Calculated properties

Calculations on a (10-10) slab of Fe4MoTa (P-3m1) (8.1-Å-thick slab) with r²SCAN (remark: doubtful) yield a N(E) within ~0.2 eV of EF of 1.016 states/eV per atom, an electron spin polarization in an energy window around EF of -7.57 % and a maximum atom-resolved spin moment of 2.809 μ_B.

With LDA, we obtain for CaH4Pt (Immm) a calculated energy gap of 0.80 eV.

With r2SCAN+D3(BJ), we obtain for Se4SnTa (C2/m) an average volume per atom of 25.0 Å³/atom.

Calculations on a neutral Sc antisite on the Pd site in Au2GaPdSc4 (R-3m) (32 atoms per supercell) with r2SCAN+SOC yield a N(E) within ~0.4 eV of EF of 0.797 states/eV per atom.

With GGA-PBEsol, we obtain for BGa2P2Sb (F222) an average volume per atom of 19.2 Å³/atom.

With GGA-PBEsol, we obtain for CaSe4Sr (P4/nbm) a K0 of 50 GPa.

With r2SCAN+D3(BJ), we obtain for Bi3P4S4Sb (P1) a formation energy per atom of -0.12 eV per atom.

With r²SCAN, we obtain for Ag6NiF8 (R-3) a N(E) within ~0.4 eV of EF of 0.186 states/eV per atom, an electron spin polarization in an energy window around EF of -62.38 % and a maximum atom-resolved spin moment of 1.723 μ_B.

With rMS-RPBEl, we obtain for the (10-11) surface of AlB2-type MgB2 (P6/mmm) (12.7 Å film) (remark: doubtful: it includes the strain energy of another functional's geometry) a surface formation energy of 1.77 J m⁻².

Calculations on Ge2MoSi4Ti2 (C222) with r2SCAN+SOC yield an average volume per atom of 14.3 Å³/atom.

With r²SCAN, we obtain for the neutral Zr self-interstitial in OSc4Zr (P-1) (pure-element reservoirs, 36-atom supercell) a formation enthalpy of 2.30 eV.

Calculations on AuGa4Pd3Sr2 (P-4m2) with r2SCAN+SOC yield a N(E) within ~0.4 eV of EF of 0.478 states/eV per atom.

Calculations on an I-on-Te substitution (site 2 of 4) in a sheet of MoTaTe4 (on 1 of 24 sublattice sites) with LDA (remark: doubtful) yield a work function Φ of 4.97 eV.

Calculations on Ru3Ta5 (P4/mmm) with HSE (remark: doubtful: the cell isn't fully relaxed) yield a N(E) within ~0.4 eV of EF of 0.840 states/eV per atom.

With r²SCAN, we obtain for the (10-10) surface of CrRu2 (P63/mmc) (14.2 Å film) (remark: doubtful: it includes the strain energy of another functional's geometry) a surface formation energy of 3.00 J m⁻².

With GGA-PBEsol, we obtain for a (0 0 1) slab of Au4Cu4Ge (I4/mmm) (5.7-Å-thick slab) (remark: doubtful) a N(E) within ~0.2 eV of EF of 0.228 states/eV per atom.

Calculations on S substituting for Se (site 7 of 8) in Ta2WMoSe8 (P1) (1 in 16) with HSE12 (remark: doubtful: the cells may differ in a second way, such as a distortion that only some of them made, so their differences needn't come from the stated change) yield a N(E) within ~0.4 eV of EF of 0.148 states/eV per atom.

With PET-OMat-S (machine-learned potential), we obtain for a Br-on-S substitution (site 2 of 4) in S6Sn3Te2Zr (Cm) (on 1 of 12 sublattice sites) a substitutional energy of -0.60 eV.

Calculations on BiNiSn6 (C2/m) with LDA (remark: doubtful: it includes the strain energy of another functional's geometry) yield a formation energy per atom of 0.10 eV per atom.

With HISS+SOC, we obtain for a (1 1 0) slab of Cs2TiF6 (cesium hexafluorotitanate) (Fm-3m) (6.4-Å-thick slab) a calculated energy gap of 8.39 eV.

Calculations on a (1 0 0) slab of Br2Cl4K2Ru (I4/mmm) (10.4-Å-thick slab) with r²SCAN yield an EA of 5.89 eV.

With r²SCAN, we obtain for a (11-20) slab of In4PSb3 (R3m) (4.5-Å-thick slab) a ⟨dNN⟩ of 2.682 Å, an extent of the slab's atomic coordinates along the surface normal of 3.083 Å and a shortest interatomic distance of 2.496 Å.

Calculations on a Hf-on-Zr substitution (site 5 of 7) in C4N4TaZr7 (Pm) (14.3% Hf substitution) with optB88-vdW yield a N(E) within ~0.4 eV of EF of 0.312 states/eV per atom.

Calculations on a (1 0 1) slab of Fe2RuZr3 (P4/mmm) (9.0-Å-thick slab) with HISS yield a N(E) within ~0.2 eV of EF of 0.392 states/eV per atom, an electron spin polarization in an energy window around EF of 32.47 % and a maximum atom-resolved spin moment of 2.650 μ_B.